First-principles data

Compound  Method  Excess of the least direct gap over the band gap by DD-r2SCANH [eV]
zincblende magnesium selenide  DD-r²SCANH with spin-orbit coupling  0.00